DFT results

At the r²SCAN-D4/SMD//B3LYP-D4 level, Hf-O bond cleavage in the Hf(OH)3-OTi(OH)3 cluster model of doped or mixed HfO2 by HF in aqueous solution (plus 3 explicit H2O, etchant conc. 1 M, route beginning with attachment of the incoming group to the metal) (remark: this method missed its lab check; includes the metal's uptake of water; the metal may hold too few waters; forms with a further bridge, which can be much lower, were left out) shows a Gibbs energy of the second intermediate relative to the separated reactants (with the bond whole and a new group other than water on the metal, 25 °C) of -79.8 kJ/mol.